Calculated properties

- SnCo8 (space group I4/mmm, tetragonal): MACE-MPA-0 (machine-learned potential) lowest optical phonon at the zone centre (negative if imaginary) 113.6 cm⁻¹
- K2FeRuO6 (space group R3m): HSE largest spin moment on one atom 1.912 μB
- GaNi2Mg (space group P4/mmm, tetragonal): GGA-PBEsol volume 12.8 Å³ per atom
- hcp elemental ruthenium (space group P63/mmc, hexagonal), substitutional Mn atom, 1 in 36: GGA-PBEsol density of states within about 0.4 eV of the Fermi level 0.780 states/eV per atom
- Ru3MoV2 (space group P4/mmm, tetragonal), neutral missing Mo atom, 24-atom cell: r2SCAN+SOC density of states within about 0.4 eV of the Fermi level 0.986 states/eV per atom
- Nb4CrSi3 (space group I4/mcm), (101) surface, 4.4 Å film: HSE (remark: doubtful: it includes the strain energy of another functional's geometry) surface energy 2.43 J/m²
- MnCO3 (space group P2/c), Ge substituting for C, 1 in 6: GGA-PBEsol (remark: not the ground state) theoretical widest gap near the Fermi level 1.363 eV, theoretical gap between filled and empty levels 1.363 eV
- RhMnZr2 (space group P4/mmm, tetragonal), (1 1 0) slab, 9.0 Å film: r²SCAN spin polarisation near the Fermi level -13.35 %, largest spin moment on one atom 3.588 μB
- Pd4ZrMg3 (space group P4/mmm, tetragonal): mBEEF density of states within about 0.4 eV of the Fermi level 0.481 states/eV per atom
- SnCa2Te3 (space group C2/m, monoclinic), Bi-on-Sn substitution, 1 in 5: HLE17 theoretical widest gap near the Fermi level 1.289 eV, theoretical gap between filled and empty levels 0.000 eV
- Nb4MnFe5Al2 (space group Amm2): r²SCAN bulk modulus 180 GPa
- BiPd6Mn (space group P4/mmm, tetragonal), neutral missing Pd atom (next to 4 Bi and 8 Pd), 32-atom cell: r²SCAN mean outward shift of the defect site's first shell of neighbours -0.032 Å, largest shift of a host atom 0.059 Å